{"compound": "tetragonal Ca-Ag-Zn compound CaAg2Zn2", "space_group": "I4/mmm", "system": "(100) surface, 6.3 Å slab", "method": "r²SCAN+D3(BJ)", "remark": "doubtful: it includes the strain energy of another functional's geometry", "surface energy [J/m²]": 1.11}
{"compound": "orthorhombic Na3H2I", "space_group": "Immm", "system": "(010) surface, 9.4 Å slab", "method": "r2SCAN", "surface energy [J/m²]": 0.25}
{"compound": "orthorhombic Ta-Ru compound Ta5Ru", "space_group": "Cmmm", "system": "(010) surface, 6.8 Å slab", "method": "PBEsol", "surface energy [J/m²]": 2.98}
{"compound": "Sr3Mg2Au3Sn", "space_group": "Amm2", "system": "(110) surface, 8.2 Å film", "method": "r²SCAN+D3(BJ)+SOC", "remark": "doubtful: it includes the strain energy of another functional's geometry", "surface energy [J/m²]": 0.97}
{"compound": "orthorhombic Ta-Rh compound Ta5Rh", "space_group": "Cmmm", "system": "(010) surface, 13.6 Å slab", "method": "PBEsol", "surface energy [J/m²]": 3.03}
{"compound": "tetragonal RaAgPoF", "space_group": "P4/nmm", "system": "(100) surface, 9.4 Å slab", "method": "r2SCAN", "surface energy [J/m²]": 0.35}
{"compound": "Ir2PdGa3", "space_group": "P4/mmm", "system": "(110) surface, 8.2 Å film", "method": "r²SCAN+D3(BJ)+SOC", "surface energy [J/m²]": 1.87}
{"compound": "rhombohedral CaScSe2 (calcium scandium selenide)", "space_group": "R-3m", "system": "(10-10) surface, 6.8 Å slab", "method": "r2SCAN", "surface energy [J/m²]": 1.08}
{"compound": "trigonal RbGaPH", "space_group": "P3m1", "system": "(11-20) surface, 7.9 Å slab", "method": "LDA", "remark": "doubtful: it includes the strain energy of another functional's geometry", "surface energy [J/m²]": 0.55}
{"compound": "tetragonal Zr-Co-Pt compound ZrCoPt2", "space_group": "I4/mmm", "system": "(100) surface, 5.8 Å slab", "method": "r²SCAN+rVV10", "surface energy [J/m²]": 2.68}
{"compound": "ZrNbGa", "space_group": "I4/mmm", "system": "(100) surface, 5.7 Å film", "method": "HSE12s", "remark": "doubtful: it includes the strain energy of another functional's geometry", "surface energy [J/m²]": 2.37}
{"compound": "orthorhombic IrPdGe2 (iridium palladium germanide)", "space_group": "Pmn21", "system": "(100) surface, 10.9 Å slab", "method": "LDA", "remark": "doubtful: it includes the strain energy of another functional's geometry", "surface energy [J/m²]": 1.80}
{"compound": "cubic WO2 (tungsten oxide)", "space_group": "Fm-3m", "system": "(110) surface, 3.5 Å slab", "method": "r²SCAN+rVV10", "remark": "doubtful: it includes the strain energy of another functional's geometry", "surface energy [J/m²]": 1.28}
{"compound": "Ir8Pt", "space_group": "I4/mmm", "system": "(100) surface, 16.3 Å film", "method": "HSE12s", "remark": "doubtful: it includes the strain energy of another functional's geometry", "surface energy [J/m²]": 3.37}
{"compound": "monoclinic NaInSi2O6", "space_group": "C2/c", "system": "(001) surface, 7.7 Å slab", "method": "PBEsol", "surface energy [J/m²]": 1.26}
{"compound": "tetragonal BaMnPF", "space_group": "P4/nmm", "system": "(100) surface, 7.9 Å slab", "method": "mBEEF", "remark": "doubtful: it includes the strain energy of another functional's geometry", "surface energy [J/m²]": 0.74}
{"compound": "orthorhombic La-Cu compound La3Cu", "space_group": "Pnma", "system": "(100) surface, 7.0 Å slab", "method": "WC", "remark": "doubtful: it includes the strain energy of another functional's geometry", "surface energy [J/m²]": 1.09}
{"compound": "rhombohedral ordered CdS0.75Te0.25", "space_group": "R3m", "system": "(11-20) surface, 4.2 Å slab", "method": "MACE-MPA-0 (machine-learned potential)", "surface energy [J/m²]": 0.18}
{"compound": "δ-Pd2Al3", "system": "(10-10) surface, 7.3 Å slab", "method": "PBEsol", "surface energy [J/m²]": 1.96}
{"compound": "trigonal Fe-Ga compound Fe2Ga3", "space_group": "P-3m1", "system": "(0001) surface, 4.9 Å slab", "method": "HSEsol", "remark": "doubtful: it includes the strain energy of another functional's geometry", "surface energy [J/m²]": 1.78}
{"compound": "rhombohedral AlBiS2 (aluminum bismuth sulfide)", "space_group": "R-3m", "system": "(11-20) surface, 10.5 Å slab", "method": "HSE06", "remark": "doubtful: it includes the strain energy of another functional's geometry", "surface energy [J/m²]": 0.37}
{"compound": "tetragonal ordered Cd0.8Hg0.2Te", "space_group": "I-4m2", "system": "(100) surface, 9.2 Å slab", "method": "MACE-MPA-0 (machine-learned potential)", "surface energy [J/m²]": 0.15}
{"compound": "orthorhombic Mg-Hf-In compound MgHf2In3", "space_group": "Cmmm", "system": "(100) surface, 8.3 Å slab", "method": "r²SCAN+SOC", "remark": "doubtful: it includes the strain energy of another functional's geometry", "surface energy [J/m²]": 1.49}
{"compound": "tetragonal ZrCrB (zirconium chromium boride)", "space_group": "P4/nmm", "system": "(001) surface, 13.4 Å slab", "method": "SCAN+rVV10", "surface energy [J/m²]": 2.00}
{"compound": "monoclinic PbHfO3 (lead hafnium oxide)", "space_group": "C2/m", "system": "(110) surface, 7.5 Å slab", "method": "PBEsol", "surface energy [J/m²]": 0.57}
{"compound": "tetragonal Sr-Ni-Ga compound SrNi2Ga2", "space_group": "P4/nmm", "system": "(100) surface, 4.2 Å slab", "method": "PBEsol", "surface energy [J/m²]": 0.95}
{"compound": "orthorhombic ordered Mg0.5Cd0.5S0.5Se0.5", "space_group": "Pmn21", "system": "(100) surface, 10.4 Å slab", "method": "BLYP", "remark": "doubtful: it includes the strain energy of another functional's geometry", "surface energy [J/m²]": 0.27}
{"compound": "Ra2LuMoO6", "space_group": "Fm-3m", "system": "(110) surface, 8.9 Å film", "method": "PBEsol", "surface energy [J/m²]": 1.26}
{"compound": "cubic Ni", "space_group": "Fm-3m", "system": "(111) surface, 6.0 Å slab", "method": "PBEsol", "surface energy [J/m²]": 2.29, "experiment": "Ni (Fm-3m): mean surface energy 1.73 J/m²"}
{"compound": "BaNi2Si", "space_group": "R-3m", "system": "(11-20) surface, 12.0 Å film", "method": "r2SCAN", "surface energy [J/m²]": 1.03}
{"compound": "rhombohedral Y4SeS2", "space_group": "R-3m", "system": "(10-11) surface, 16.6 Å slab", "method": "r2SCAN", "surface energy [J/m²]": 1.11}
{"compound": "orthorhombic Ba-Mg-Pt compound BaMg5Pt2", "space_group": "Immm", "system": "(010) surface, 8.2 Å slab", "method": "vdW-DF-C09", "remark": "doubtful: it includes the strain energy of another functional's geometry", "surface energy [J/m²]": 1.02}